Computed values

At the r²SCAN shifted to the HSE06 gap level, orthorhombic Pb2Ag2RbF7 (space group Immm) shows a na(589 nm) of 1.79, a real part of the refractive index for E ∥ b at 589 nm of 1.85 and a nc(589 nm) of 1.80.

According to r²SCAN+rVV10 shifted to the HSE06 gap, monoclinic PuNa3Br7 (space group Cm) has an index of refraction at 32° to the a-axis for a wavelength of 589 nm of 1.87, an index of refraction at 589 nm for light polarized 48° from the c-axis of 2.05 and a real part of the refractive index for E ∥ b at 589 nm of 2.09.

At the r²SCAN+rVV10 shifted to the HSE06 gap level, triclinic C26H34N2O4 (space group P-1) shows an index of refraction at 589 nm for light polarized 56° from the c-axis of 1.60, an index of refraction at 19° to the a-axis for a wavelength of 589 nm of 2.00 and a real part of the refractive index at 589 nm with the electric field 32° off the b axis of 2.28.

At the r²SCAN+rVV10 shifted to the HSE06 gap level, monoclinic Bi3Ba6Sb (space group P21/c) shows a real part of the refractive index for E ∥ b at 589 nm of 3.58, an index of refraction at 7° to the a-axis for a wavelength of 589 nm of 3.60 and a n(589 nm) nearly ⊥ ab of 3.95.

According to r²SCAN shifted to the HSE06 gap, NaLiS (space group Pnma) has a na(589 nm) of 2.02, a real part of the refractive index for E ∥ b at 589 nm of 2.00 and a nc(589 nm) of 2.03.

At the r²SCAN shifted to the HSE06 gap level, P3TeO9 (space group Cc) shows a n(589 nm) for E ⊥ bc of 1.75, a nc(589 nm) of 1.81 and a real part of the refractive index for E ∥ b at 589 nm of 1.84.

At the r²SCAN shifted to the HSE06 gap level, orthorhombic ordered Na0.75Li0.25H (space group Cmmm) shows a na(589 nm) of 1.74, a real part of the refractive index for E ∥ b at 589 nm of 1.74 and a nc(589 nm) of 1.75.

At the r²SCAN shifted to the HSE06 gap level, CuTiO3 (space group P-1) shows an index of refraction at 59° to the a-axis for a wavelength of 589 nm of 2.16, an index of refraction at 589 nm for light polarized 18° from the c-axis of 2.35 and a real part of the refractive index at 589 nm with the electric field 29° off the b axis of 2.47.

At the r²SCAN shifted to the HSE06 gap level, monoclinic Cu2Fr2F7 (space group C2/m) shows a n(589 nm) for E ⊥ bc of 0.33, a nc(589 nm) of 1.59 and a real part of the refractive index for E ∥ b at 589 nm of 1.89.

According to r²SCAN shifted to the HSE06 gap, Bi3ScO6 (space group R-3) has a refractive index for 589 nm light polarised normal to the c axis of 2.44 and a nc(589 nm) of 2.34.

At the r²SCAN shifted to the HSE06 gap level, hexagonal ZrCs2Ge3O9 (space group P63/m) shows a refractive index for 589 nm light polarised normal to the c axis of 1.74 and a nc(589 nm) of 1.78.

According to r²SCAN+rVV10 shifted to the HSE06 gap, C12H8N4O (space group Fdd2) has a na(589 nm) of 1.71, a real part of the refractive index for E ∥ b at 589 nm of 1.80 and a nc(589 nm) of 1.96.

According to r²SCAN shifted to the HSE06 gap, tetragonal BaGdCuO5B (space group P4bm) has a refractive index for 589 nm light polarised normal to the c axis of 2.23 and a nc(589 nm) of 1.87.

According to r²SCAN+rVV10 shifted to the HSE06 gap, monoclinic CeRb2Br4F2 (space group C2/m) has an index of refraction at 589 nm for light polarized 50° from the c-axis of 1.73, an index of refraction at 38° to the a-axis for a wavelength of 589 nm of 1.95 and a real part of the refractive index for E ∥ b at 589 nm of 2.01.

At the r²SCAN+U+rVV10 shifted to the HSE06 gap level, monoclinic MoRb2I2Br4 (space group C2/m) shows a n(589 nm) for E ⊥ bc of 2.20, a nc(589 nm) of 2.55 and a real part of the refractive index for E ∥ b at 589 nm of 2.76.

At the r²SCAN shifted to the HSE06 gap level, tetragonal MnGe2Te2F2 (space group P-4m2) shows a refractive index for 589 nm light polarised normal to the c axis of 4.76 and a nc(589 nm) of 3.78.

According to r²SCAN+rVV10 shifted to the HSE06 gap, orthorhombic TiCsCl5 (space group Imm2) has a na(589 nm) of 1.82, a real part of the refractive index for E ∥ b at 589 nm of 1.71 and a nc(589 nm) of 1.74.

According to r²SCAN+rVV10 shifted to the HSE06 gap, rhombohedral Al2AuCsBr8 (space group R-3) has a refractive index for 589 nm light polarised normal to the c axis of 1.92 and a nc(589 nm) of 1.91.

According to r²SCAN+U+rVV10 shifted to the HSE06 gap, orthorhombic FeTlI3 (space group Pnma) has a na(589 nm) of 2.48, a real part of the refractive index for E ∥ b at 589 nm of 2.45 and a nc(589 nm) of 2.52.

At the r²SCAN+rVV10 shifted to the HSE06 gap level, orthorhombic CuCs2Br2Cl2 (space group Cmce) shows a na(589 nm) of 1.99, a real part of the refractive index for E ∥ b at 589 nm of 1.93 and a nc(589 nm) of 1.93.

At the r²SCAN+rVV10 shifted to the HSE06 gap level, Ba3AlBi3 (space group Cmce) shows a na(589 nm) of 3.64, a real part of the refractive index for E ∥ b at 589 nm of 3.86 and a nc(589 nm) of 3.78.

According to r²SCAN shifted to the HSE06 gap, scheelite-type OsRbO4 has a refractive index for 589 nm light polarised normal to the c axis of 1.86 and a nc(589 nm) of 1.94.

At the r²SCAN shifted to the HSE06 gap level, hexagonal InMnY3S7 (space group P63) shows a refractive index for 589 nm light polarised normal to the c axis of 2.60 and a nc(589 nm) of 2.69.

At the r²SCAN+rVV10 shifted to the HSE06 gap level, orthorhombic CuGd2CsSeS3 (space group Cmcm) shows a na(589 nm) of 2.64, a real part of the refractive index for E ∥ b at 589 nm of 2.52 and a nc(589 nm) of 2.68.